{"compound": "Dy₂ScSi₂", "space_group": "P4/mbm", "method": "DFT (r2SCAN)", "mass density [g/cm^3]": 6.41, "energy above the lowest-energy combination of other phases [meV per atom]": -14, "N(EF) [per eV per atom]": 0.52}
{"compound": "double perovskite Ca₂FeTaO₆", "method": "r²SCAN+U", "mass density [g/cm^3]": 5.86, "energy above the lowest-energy combination of other phases [meV per atom]": -22}
{"compound": "RuTa₂O₆", "space_group": "P4₂/mnm", "method": "DFT (r2SCAN)", "mass density [g/cm^3]": 8.96, "energy above the lowest-energy combination of other phases [meV per atom]": 80, "cohesion energy [eV atom⁻¹]": 6.88}
{"compound": "La₅RhTe₄", "space_group": "Pccm", "system": "spin-unpolarized", "method": "r²SCAN+rVV10", "mass density [g/cm^3]": 6.66, "cohesion energy [eV atom⁻¹]": 5.29, "N(EF) [per eV per atom]": 0.598}
{"compound": "ZnReO₃F₃", "space_group": "Pmn2₁", "method": "r²SCAN+rVV10", "mass density [g/cm^3]": 5.15, "energy above the lowest-energy combination of other phases [meV per atom]": 1, "cohesion energy [eV atom⁻¹]": 4.76}
{"compound": "NaAg₂CuHf₂O₆", "space_group": "C2/m", "method": "DFT (r2SCAN)", "mass density [g/cm^3]": 7.34, "energy above the lowest-energy combination of other phases [meV per atom]": 57, "cohesion energy [eV atom⁻¹]": 5.60}
{"compound": "KBa₃Zn₃Al₂Si₁₈", "space_group": "P23", "method": "DFT (r2SCAN)", "mass density [g/cm^3]": 3.47, "energy above the lowest-energy combination of other phases [meV per atom]": 35, "cohesion energy [eV atom⁻¹]": 3.99, "N(EF) [per eV per atom]": 0.29}
{"compound": "BeSnN₂", "space_group": "P3m1", "method": "r²SCAN+rVV10", "mass density [g/cm^3]": 6.27, "energy above the lowest-energy combination of other phases [meV per atom]": 230, "cohesion energy [eV atom⁻¹]": 4.55}
{"compound": "Tl₃Hf₄Zr₂N₄", "space_group": "P6̄m2", "method": "DFT (r2SCAN)", "mass density [g/cm^3]": 12.30, "energy above the lowest-energy combination of other phases [meV per atom]": 99, "cohesion energy [eV atom⁻¹]": 5.95, "N(EF) [per eV per atom]": 0.60}
{"compound": "W₃Mo₂O₁₅", "space_group": "Cc", "method": "r²SCAN+rVV10", "mass density [g/cm^3]": 6.35, "energy above the lowest-energy combination of other phases [meV per atom]": 13, "cohesion energy [eV atom⁻¹]": 6.22}
{"compound": "GaHfSe3", "space_group": "P-3m1", "method": "r²SCAN+rVV10", "mass density [g/cm^3]": 6.47, "energy above the lowest-energy combination of other phases [meV per atom]": 2, "cohesion energy [eV atom⁻¹]": 4.76}
{"compound": "GdCu₈Mg₃Si₄PTe₃Se₁₂", "space_group": "Pm", "method": "DFT (r2SCAN)", "mass density [g/cm^3]": 4.97, "energy above the lowest-energy combination of other phases [meV per atom]": 91, "cohesion energy [eV atom⁻¹]": 3.69}
{"compound": "Ag₅Ga₆O₁₂", "space_group": "P2₁/m", "method": "DFT (r2SCAN)", "mass density [g/cm^3]": 6.76, "energy above the lowest-energy combination of other phases [meV per atom]": 49, "cohesion energy [eV atom⁻¹]": 4.26, "N(EF) [per eV per atom]": 0.26}
{"compound": "MnFe₂Ge₂", "space_group": "Pmma", "method": "DFT (r2SCAN)", "mass density [g/cm^3]": 7.36, "energy above the lowest-energy combination of other phases [meV per atom]": 65, "cohesion energy [eV atom⁻¹]": 4.11, "N(EF) [per eV per atom]": 0.45}
{"compound": "Al₂WO₆", "space_group": "P321", "method": "DFT (r2SCAN)", "mass density [g/cm^3]": 6.46, "energy above the lowest-energy combination of other phases [meV per atom]": 72, "cohesion energy [eV atom⁻¹]": 6.37}
{"compound": "CoNi2", "space_group": "Immm", "method": "DFT (r2SCAN)", "mass density [g/cm^3]": 9.24, "energy above the lowest-energy combination of other phases [meV per atom]": 6, "cohesion energy [eV atom⁻¹]": 4.69, "N(EF) [per eV per atom]": 0.75}
{"compound": "FeNiAs", "space_group": "Pm", "method": "DFT (r2SCAN)", "mass density [g/cm^3]": 8.16, "energy above the lowest-energy combination of other phases [meV per atom]": 73, "N(EF) [per eV per atom]": 0.29}
{"compound": "Ti₂SbN", "space_group": "Cmcm", "method": "DFT (r2SCAN)", "mass density [g/cm^3]": 5.78, "energy above the lowest-energy combination of other phases [meV per atom]": 82, "cohesion energy [eV atom⁻¹]": 5.35, "N(EF) [per eV per atom]": 0.59}
{"compound": "Ag5CrF8", "space_group": "P21/c", "method": "DFT (r2SCAN)", "mass density [g/cm^3]": 6.11, "energy above the lowest-energy combination of other phases [meV per atom]": 19, "cohesion energy [eV atom⁻¹]": 3.50}
{"compound": "Sr₂Nb₄O₇", "space_group": "I4/mmm", "method": "DFT (r2SCAN)", "mass density [g/cm^3]": 6.11, "energy above the lowest-energy combination of other phases [meV per atom]": 57, "cohesion energy [eV atom⁻¹]": 6.48, "N(EF) [per eV per atom]": 0.26}
{"compound": "NaY₃Sc₄Si₃Te", "space_group": "P4/nmm", "method": "DFT (r2SCAN)", "mass density [g/cm^3]": 3.96, "energy above the lowest-energy combination of other phases [meV per atom]": 46, "cohesion energy [eV atom⁻¹]": 4.60, "N(EF) [per eV per atom]": 0.54}
{"compound": "YThFeCo₃Al₂", "space_group": "Pmma", "method": "DFT (r2SCAN)", "mass density [g/cm^3]": 7.20, "energy above the lowest-energy combination of other phases [meV per atom]": 95, "cohesion energy [eV atom⁻¹]": 4.78, "N(EF) [per eV per atom]": 0.63}
{"compound": "Ta₃Ir₂PtAl₂Sb", "space_group": "P4̄m2", "method": "DFT (r2SCAN)", "mass density [g/cm^3]": 12.79, "cohesion energy [eV atom⁻¹]": 6.64}
{"compound": "CdZnS₂", "space_group": "I4̄2d", "method": "r²SCAN+rVV10", "mass density [g/cm^3]": 4.57, "energy above the lowest-energy combination of other phases [meV per atom]": 6, "cohesion energy [eV atom⁻¹]": 3.15}